DFT results

At the LDA level, the neutral V_Ag defect (next to 9 Ag and 3 Al) in monoclinic Ag3Al in #15 (32 atoms/cell) shows an electronic density of states near the Fermi level (within about 0.4 eV) of 0.300 states/eV per atom. At the HSE06 level, the Pd_Pt defect (site 1 of 2) in D024 TiPt3 (substitution level 1/24) shows an electronic density of states near the Fermi level (within about 0.4 eV) of 0.239 states/eV per atom.